Within r²SCAN, TaC (Fm-3m) (in tension along [111], other stresses relaxed) (remark: past the first instability in r2SCAN) is found to have a deformation energy ΔE at 12.5% strain in tension of 232.4 meV per atom, a deformation energy ΔE at 15% strain in tension of 325.5 meV per atom, a deformation energy ΔE at 17.5% strain in tension of 430.3 meV per atom, a deformation energy ΔE at 20% strain in tension of 545.3 meV per atom, a deformation energy ΔE at 22.5% strain in tension of 668.9 meV per atom and a deformation energy ΔE at 25% strain in tension of 799.5 meV per atom. Within r²SCAN, AlP (F-43m) (in tension along [100], other stresses relaxed) (remark: past the first instability in r2SCAN) is found to have a deformation energy ΔE at 32.5% strain in tension of 697.8 meV per atom, a deformation energy ΔE at 35% strain in tension of 796.5 meV per atom, a deformation energy ΔE at 37.5% strain in tension of 895.1 meV per atom and a deformation energy ΔE at 40% strain in tension of 990.8 meV per atom. Within r²SCAN, Ag (Fm$\bar{3}$m, #225) (stretched along [111], otherwise unconstrained) is found to have a deformation energy ΔE at 1% strain in tension of 0.6 meV per atom, a deformation energy ΔE at 2.5% strain in tension of 3.6 meV per atom, a deformation energy ΔE at 5% strain in tension of 14.3 meV per atom and a deformation energy ΔE at 7.5% strain in tension of 31.1 meV per atom. Within r²SCAN, CdS (F$\bar{4}$3m, #216) (stretched along [111], otherwise unconstrained) is found to have a deformation energy ΔE at 1% strain in tension of 0.6 meV per atom, a deformation energy ΔE at 2.5% strain in tension of 3.5 meV per atom, a deformation energy ΔE at 5% strain in tension of 14.0 meV per atom, a deformation energy ΔE at 7.5% strain in tension of 31.6 meV per atom, a deformation energy ΔE at 10% strain in tension of 56.1 meV per atom and a deformation energy ΔE at 12.5% strain in tension of 87.2 meV per atom. RuSi (Pm$\bar{3}$m, #221) (compressive loading in the [110] direction, uniaxial stress state) was studied in r²SCAN (remark: run without spin, though a magnetic state lies lower at the highest stress), where its strain energy at 0.8% compressive strain equals 0.6 meV per atom, its strain energy at 2% compressive strain equals 4.1 meV per atom, its strain energy at 4% compressive strain equals 18.5 meV per atom, its strain energy at 6% compressive strain equals 45.5 meV per atom and its strain energy at 8% compressive strain equals 86.8 meV per atom. An ordered alloy with Mo substituting for 1 of 16 Ru atoms in Ru (P6$_{3}$/mmc, #194) (electrically neutral P$\bar{6}$m2 cell of Ru$_{15}$Mo, tensile test along [0001], fully relaxed apart from the imposed strain) was studied in r²SCAN, where its deformation energy ΔE at 1% strain in tension equals 2.4 meV per atom, its deformation energy ΔE at 2.5% strain in tension equals 14.7 meV per atom, its deformation energy ΔE at 5% strain in tension equals 56.1 meV per atom, its deformation energy ΔE at 7.5% strain in tension equals 119.6 meV per atom, its deformation energy ΔE at 8.8% strain in tension equals 158.3 meV per atom and its deformation energy ΔE at 10% strain in tension equals 200.8 meV per atom. Within r²SCAN, NiAl (Pm$\bar{3}$m, #221) (under (112)[11$\bar{1}$] shear, all other stress components relaxed) (remark: past the first instability in r2SCAN) is found to have a deformation energy (35% strain in shear) of 304.7 meV per atom. AlAs (F$\bar{4}$3m, #216) (stretched along [211], otherwise unconstrained) was studied in r²SCAN, where its deformation energy ΔE at 1% strain in tension equals 0.9 meV per atom, its deformation energy ΔE at 2.5% strain in tension equals 5.2 meV per atom, its deformation energy ΔE at 5% strain in tension equals 20.5 meV per atom, its deformation energy ΔE at 7.5% strain in tension equals 45.0 meV per atom, its deformation energy ΔE at 10% strain in tension equals 78.0 meV per atom and its deformation energy ΔE at 12.5% strain in tension equals 118.1 meV per atom. Within r²SCAN, ZrB$_{2}$ (P6/mmm, #191) (AlB$_{2}$ prototype, [0001] tensile loading, all other stresses zero) is found to have a deformation energy ΔE at 1% strain in tension of 1.2 meV per atom, a deformation energy ΔE at 2.5% strain in tension of 7.6 meV per atom, a deformation energy ΔE at 5% strain in tension of 29.5 meV per atom, a deformation energy ΔE at 7.5% strain in tension of 63.7 meV per atom, a deformation energy ΔE at 10% strain in tension of 108.7 meV per atom and a deformation energy ΔE at 12.5% strain in tension of 162.7 meV per atom. W$_{5}$Si$_{3}$ (I4/mcm, #140) (W$_{5}$Si$_{3}$ prototype, fully relaxed shear in the (110)[1$\bar{1}$1] slip system) was studied in r²SCAN, where its deformation energy (1.4% strain in shear) equals 1.3 meV per atom, its deformation energy (3.5% strain in shear) equals 7.8 meV per atom, its deformation energy (7% strain in shear) equals 30.8 meV per atom, its deformation energy (10.5% strain in shear) equals 67.1 meV per atom, its deformation energy (14% strain in shear) equals 113.7 meV per atom and its deformation energy (17.5% strain in shear) equals 166.1 meV per atom. CoAl (Pm$\bar{3}$m, #221) (under equibiaxial tensile strain in the (100) plane, relaxed along the normal) was studied in r²SCAN (remark: run without spin, though a magnetic state lies lower at the highest stress; past the first instability in r2SCAN), where its elastic strain energy per atom under a biaxial strain of 18% equals 608.4 meV per atom, its elastic strain energy per atom under a biaxial strain of 20% equals 717.9 meV per atom, its elastic strain energy per atom under a biaxial strain of 22% equals 827.5 meV per atom and its elastic strain energy per atom under a biaxial strain of 24% equals 935.2 meV per atom. Within r²SCAN, IrAl3 (P63/mmc) (Na3As-type structure, in tension along [10-10], other stresses relaxed) is found to have a deformation energy ΔE at 13.1% strain in tension of 84.7 meV per atom, a deformation energy ΔE at 13.4% strain in tension of 87.5 meV per atom, a deformation energy ΔE at 13.8% strain in tension of 90.1 meV per atom and a deformation energy ΔE at 15% strain in tension of 96.7 meV per atom. BAs (F-43m) (in hydrostatic tension) was studied in r²SCAN, where its E$_{strain}$ at 0.8% mean linear strain equals 3.4 meV per atom, its E$_{strain}$ at 2% mean linear strain equals 20.3 meV per atom, its E$_{strain}$ at 4% mean linear strain equals 76.4 meV per atom, its E$_{strain}$ at 6% mean linear strain equals 161.8 meV per atom, its E$_{strain}$ at 8% mean linear strain equals 270.9 meV per atom and its E$_{strain}$ at 10% mean linear strain equals 398.8 meV per atom. CaO (Fm$\bar{3}$m, #225) (under (001)[110] shear, all other stress components relaxed) was studied in r²SCAN, where its deformation energy (21% strain in shear) equals 136.2 meV per atom, its deformation energy (24.5% strain in shear) equals 177.7 meV per atom, its deformation energy (28% strain in shear) equals 220.6 meV per atom and its deformation energy (31.5% strain in shear) equals 263.2 meV per atom. Within r²SCAN, BaF$_{2}$ (Fm$\bar{3}$m, #225) (fluorite structure, (001)[100] shear, other stress components relaxed) is found to have a deformation energy (21% strain in shear) of 72.2 meV per atom, a deformation energy (24.5% strain in shear) of 98.6 meV per atom and a deformation energy (28% strain in shear) of 129.1 meV per atom. BN (P6$_{3}$mc, #186) (wurtzite, (10$\bar{1}$0)[$\bar{1}$2$\bar{1}$0] shear, all other stress components relaxed) was studied in r²SCAN, where its deformation energy (21% strain in shear) equals 304.2 meV per atom, its deformation energy (22.8% strain in shear) equals 347.5 meV per atom and its deformation energy (23.6% strain in shear) equals 367.7 meV per atom. Within r²SCAN, an ordered alloy with B substituting for 1 of 2 Al atoms in AlN (P6$_{3}$mc, #186) (wurtzite-type AlBN$_{2}$, charge-neutral Cm cell, B ordered in full (0001) layers, (10$\bar{1}$0)[$\bar{1}$2$\bar{1}$0] shear with the remaining stresses relaxed to zero) (remark: the cell distorts with no load, and only one orientation of that was followed; B has broken a bond, so the cell is no longer wurtzite) is found to have a deformation energy (15.8% strain in shear) of 47.3 meV per atom and a deformation energy (17.5% strain in shear) of 54.7 meV per atom. Within r²SCAN, VSi$_{2}$ (P6$_{2}$22, #180) (C40-type structure, fully relaxed shear deformation in the (11$\bar{2}$1)[$\bar{1}$2$\bar{1}$$\bar{3}$] system) is found to have a deformation energy (1.4% strain in shear) of 1.2 meV per atom, a deformation energy (3.5% strain in shear) of 7.6 meV per atom, a deformation energy (7% strain in shear) of 29.9 meV per atom, a deformation energy (10.5% strain in shear) of 66.0 meV per atom, a deformation energy (14% strain in shear) of 113.8 meV per atom and a deformation energy (17.5% strain in shear) of 170.5 meV per atom. Within r²SCAN, RhAl (Pm$\bar{3}$m, #221) (stretched along [100], otherwise unconstrained) is found to have a deformation energy ΔE at 1% strain in tension of 1.2 meV per atom, a deformation energy ΔE at 2.5% strain in tension of 6.1 meV per atom, a deformation energy ΔE at 5% strain in tension of 18.5 meV per atom, a deformation energy ΔE at 7.5% strain in tension of 35.1 meV per atom, a deformation energy ΔE at 10% strain in tension of 57.3 meV per atom and a deformation energy ΔE at 12.5% strain in tension of 84.1 meV per atom. ZrO$_{2}$ (P4$_{2}$/nmc, #137) (tetragonal structure, [100] uniaxial tensile stress, remaining stresses relaxed to zero) was studied in r²SCAN (remark: past the first instability in r2SCAN), where its deformation energy ΔE at 2.5% strain in tension equals 5.0 meV per atom, its deformation energy ΔE at 5% strain in tension equals 18.8 meV per atom, its deformation energy ΔE at 7.5% strain in tension equals 40.2 meV per atom, its deformation energy ΔE at 10% strain in tension equals 67.6 meV per atom, its deformation energy ΔE at 12.5% strain in tension equals 99.4 meV per atom and its deformation energy ΔE at 15% strain in tension equals 134.0 meV per atom. Within r²SCAN, RhSi (P2$_{1}$3, #198) (B20 structure, (001)[100] slip system sheared, remaining stresses relaxed) is found to have a deformation energy (17.5% strain in shear) of 108.4 meV per atom, a deformation energy (18.4% strain in shear) of 116.8 meV per atom, a deformation energy (19.2% strain in shear) of 124.6 meV per atom and a deformation energy (21% strain in shear) of 134.3 meV per atom. Within r²SCAN, MgAl$_{2}$O$_{4}$ (Fd$\bar{3}$m, #227) (spinel structure, shear on (111) along [1$\bar{1}$0], other stresses relaxed) (remark: past the first instability in r2SCAN) is found to have a deformation energy (45.5% strain in shear) of 311.4 meV per atom. An ordered alloy with Y substituting for 1 of 16 Mo atoms in Mo (Im$\bar{3}$m, #229) (Mo$_{15}$Y cell in Pm-3m, no net charge, uniaxial-stress tension in [100], other stress components zero) was studied in r²SCAN, where its deformation energy ΔE at 1% strain in tension equals 1.8 meV per atom, its deformation energy ΔE at 2.5% strain in tension equals 10.8 meV per atom, its deformation energy ΔE at 5% strain in tension equals 40.5 meV per atom, its deformation energy ΔE at 7.5% strain in tension equals 84.8 meV per atom, its deformation energy ΔE at 10% strain in tension equals 139.6 meV per atom and its deformation energy ΔE at 12.5% strain in tension equals 199.5 meV per atom. An ordered alloy with C substituting for 1 of 8 P atoms in InP (F$\bar{4}$3m, #216) (neutral In$_{8}$P$_{7}$C supercell, space group F$\bar{4}$3m, (111)[11$\bar{2}$] shear, all other stress components relaxed) was studied in r²SCAN, where its deformation energy (21% strain in shear) equals 65.1 meV per atom, its deformation energy (24.5% strain in shear) equals 85.7 meV per atom, its deformation energy (28% strain in shear) equals 107.8 meV per atom, its deformation energy (31.5% strain in shear) equals 131.2 meV per atom, its deformation energy (35% strain in shear) equals 155.3 meV per atom and its deformation energy (36.8% strain in shear) equals 167.6 meV per atom.